crystal  symmetry  method  remark  E_mix (ref. Cs4TlCl5 and Cs4TlI5, both I4) [meV per atom]
Cs4TlI3Cl2  P1  DFT-LDA  doubtful: it includes the strain energy of another functional's geometry  16.75